Computed values

compound	case	theory	remark	result
gaseous V(tBu)Cl2	name: (tert-butyl)dichlorovanadium	ωB97M-V//ωB97X-D3(BJ)	not checked against measurements	EA (adiabatic, to the rearranged anion) 2.07 eV
β-Si3N4(0001) with 6.0 F and 6.0 NH per nm²	ligand transfer F* + HBr → Br* + HF, which hands Br to a top Si atom (originally bonded to 3 N and 1 F), 1.50 nm² cell	transition-state theory on r2SCAN+rVV10	this method missed its lab check on barriers	log10 of the rate per vacant site in s⁻¹ for barrier crossing from the gas phase, 1 Torr and 150 °C -20.4; log10 of the rate per vacant site in s⁻¹ for barrier crossing from the gas phase, 1 Torr and 250 °C -16.1; log10 of the rate per vacant site in s⁻¹ for barrier crossing from the gas phase, 1 Torr and 350 °C -13.1; base-10 logarithm of the forward rate constant in s⁻¹ at 150 °C, with the adsorbed state as the initial state -13.8; base-10 logarithm of the forward rate constant in s⁻¹ at 250 °C, with the adsorbed state as the initial state -9.0; base-10 logarithm of the forward rate constant in s⁻¹ at 350 °C, with the adsorbed state as the initial state -5.7